First-principles data

## CsRhSeS in R3m
GGA-PBEsol results
mixing energy relative to CsRhSe₂ and CsRhS₂ in the R3̄m structure: 5.295 meV per atom